Q: What does r²SCAN give for a Zn atom (neighbours O at 1.86, 1.88 and 1.93 Å; nearest metal Zn at 2.86 Å; 2.34 Å from the defect) at an O vacancy (charge +2; the missing O was bonded to 2 In and 2 Zn; nearest metals Zn at 2.1 Å, Zn at 2.3 Å, In at 2.4 Å, In at 2.4 Å and Zn at 2.8 Å) in amorphous In-Zn oxide (In:Zn = 1:2) (remark: not checked against measurements; a learned potential made the glass; includes a lasting rearrangement of the glass; without the cell's charged background, about 0.2 eV higher per unit of positive charge; with the core hole its sign may differ)?
A: The Zn 1s BE shift (initial state only) vs. mean Zn BE of the defect-free film is 1.02 eV and the Zn 1s binding energy shift in the initial-state approximation, relative to the same atom without the defect is 1.01 eV.

Task: estimate the r²SCAN result for a Zn atom (with a share of the trapped electrons; neighbours O at 1.97, 2.04 and 2.10 Å; nearest metal Zn at 2.58 Å; 1.64 Å from the defect) at an O vacancy with one H 2.2 Å away (charge -1; as H on metal; the missing O was bonded to 4 Zn; the metals nearest to the vacant site are Zn at 1.6 Å, Zn at 1.6 Å, Zn at 1.9 Å, Zn at 2.3 Å and Zn at 3.4 Å) in amorphous In-Zn-O with In:Zn = 1:5 (remark: not checked against measurements; a learned potential made the glass; it may ionize in a larger cell; metals trap two of the electrons, and in HSE06 such forms are almost never as stable as charge +1; without the cell's charged background, about 0.2 eV higher per unit of positive charge; with the core hole its sign may differ).
Answer: Zn 1s BE shift (initial state only) vs. mean Zn BE of the defect-free film 0.59 eV and Zn 1s binding energy shift in the initial-state approximation, relative to the same atom without the defect 0.94 eV

Task: estimate the r²SCAN result for a Zn atom (bonded to 4 O; 3.61 Å from the defect) at interstitial H (charge -1; as H on metal; nearest metals Zn at 1.8 Å, In at 1.9 Å, Zn at 2.3 Å, Zn at 2.9 Å and In at 3.5 Å) in amorphous In-Zn oxide (In:Zn = 2:1) (remark: not checked against measurements; a learned potential made the glass; usually not the lowest form at this charge; without the cell's charged background, about 0.2 eV higher per unit of positive charge; with the core hole its sign may differ).
Answer: Zn 1s BE shift (initial state only) vs. mean Zn BE of the defect-free film -0.01 eV and Zn 1s binding energy shift in the initial-state approximation, relative to the same atom without the defect 0.02 eV

Task: estimate the r²SCAN result for a Zn atom (bonded to 4 O; 3.65 Å from the defect) at an O vacancy (charge +2; the missing O was bonded to 1 Ga and 2 Zn; nearest metals Ga at 1.9 Å, Zn at 2.6 Å, Zn at 3.0 Å, Ga at 3.0 Å and Zn at 3.6 Å) in amorphous Ga-Zn-O with Ga:Zn = 1:2 (remark: not checked against measurements; a learned potential made the glass; without the cell's charged background, about 0.2 eV higher per unit of positive charge; with the core hole its sign may differ).
Answer: Zn 1s BE shift (initial state only) vs. mean Zn BE of the defect-free film -0.37 eV and Zn 1s binding energy shift in the initial-state approximation, relative to the same atom without the defect -0.29 eV